Ti-Co-Cu-Ni compound TiCoCuNi [P4mm]; r2SCAN+rVV10 (remark: doubtful); DOS near E<sub>F</sub> (about ±0.2 eV) 0.491 states/eV per atom; ⟨v<sub>F</sub>⟩ 2.572 10⁵ m/s; spin polarization near the Fermi level 10.60 %
La3Al [Pm-3m]; DFT (PBEsol) (remark: doubtful); DOS near E<sub>F</sub> (about ±0.2 eV) 1.232 states/eV per atom; ⟨v<sub>F</sub>⟩ 3.149 10⁵ m/s